First-principles data

zircon-type HfSiO$_4$
functional: r²SCAN
a-axis length: 6.582 Å
cell parameter along the c axis: 5.972 Å
crystal density: 6.947 g/cm^3
mean nearest-neighbour distance: 1.705 Å
min. Si–1NN distance: 1.623 Å
longest Si–neighbour distance in the first coordination sphere: 1.623 Å
experiment: a = 6.581, c = 5.967 Å, density 6.97 g/cm³ (hafnon, calculated from X-ray cell, synthetic)

monoclinic YP$_5$ [P2$_1$/m, no. 11]
functional: HSE06
a-axis length: 4.949 Å
b-axis lattice constant: 9.385 Å
cell parameter along the c axis: 5.344 Å
crystal density: 3.335 g/cm^3
mean nearest-neighbour distance: 2.294 Å
β (conventional cell): 102.0 °